Mo-Ru-Cu compound Mo2RuCu in Fm-3m / r2SCAN+rVV10 / enthalpy of formation: 0.46 eV/atom
Ni2Ge3O8 in C2/m / DFT-r2SCAN / enthalpy of formation: -1.56 eV/atom
Mg-Cu-Zn compound MgCu2Zn3 in Cmmm / DFT-HSE06 / mean atomic volume: 15.4 Å³/atom
Sr-Zn-Al compound SrZn2Al2 in P4/mmm / DFT (LDA) / DOS within ~0.2 eV of E_F: 0.310 states/eV per atom
sodium titanium chromium sulfide (Na2TiCrS4) in P2/m / MACE-MPA-0 (machine-learned potential) / bulk elastic modulus: 56 GPa
VB3 in C2/m / HSE03+SOC / mean atomic volume: 7.6 Å³/atom
HgAg2SiTe4 in I-42m / SevenNet-l3i5 (machine-learned potential) / Hill-averaged shear modulus G_H: 12.10 GPa / isotropic Young's modulus in the Voigt–Reuss–Hill (VRH) scheme: 32.62 GPa / elastic stiffness coefficient c11: 48.08 GPa / elastic stiffness coefficient c12: 30.86 GPa / elastic stiffness coefficient c13: 30.48 GPa / elastic stiffness coefficient c33: 42.42 GPa
rubidium potassium gold phosphide (RbKAuP) in P21/m / rev-vdW-DF2 / theoretical direct band gap: 0.883 eV
beryllium zinc selenide (Be3ZnSe4) in P-43m, at 7.5 GPa / PET-OMat-S (machine-learned potential) / mean atomic volume: 17.2 Å³/atom
Heusler GaRu2Nb in Fm-3m / DFT-r2SCAN (remark: without LO-TO splitting) / highest-frequency Γ mode without LO–TO splitting: 240 cm-1
barium strontium platinum germanide (BaSrPt2Ge6) in Amm2, under uniaxial strain of -0.5% in the [001] direction / SOGGA / DOS within ~0.2 eV of E_F: 0.317 states/eV per atom
InGa3AlN5 in R3m, -0.8% biaxial strain in the (0001) plane / PET-OMat-S (machine-learned potential) (remark: without LO-TO splitting) / highest-frequency Γ mode without LO–TO splitting: 753 cm-1